Crystal; System; Method; Remark; Result
amorphous SiO2 with 4.1 Si-CH3 per nm²; band of the symmetric C-H stretch of CH3 bonded to Si (6 modes per cell), 1.5 nm² cell; r2SCAN+rVV10; one small patch, and a learned potential made the glass; "mean length of the bonds involved in the stretch 1.093 Å; longitudinal Cartesian force constant between the bonded atoms 30.4 eV/Å²"
otherwise H-terminated Si(110); band of the Si-H stretch of SiH bonded to three Si (2 modes per cell) at the reacting site after the step Cl* + H* → HCl(g) (at two bonded surface atoms (Si-Cl and Ge-H)), 1.3 nm² cell; rev-vdW-DF2; the product may have lower forms; mean length of the bonds involved in the stretch 1.509 Å
NH2/NH-terminated β-Si3N4(0001) (6.0 NH2 nm⁻², 6.0 NH nm⁻²); "band of the Hf-N stretch of NH2 bonded to Hf (mixed with the rock of NH2 bonded to Hf and Si; motion of the slab's own bonds; one mode per cell) at the reacting site after the step N-HfCl3* + NH3 → N-HfCl2(NH2)* + HCl (earlier: HfCl4 binds at N-H and loses Cl as HCl), 1.5 nm² cell"; DFT-PBEsol; the product may have lower forms; mean length of the bonds involved in the stretch 2.118 Å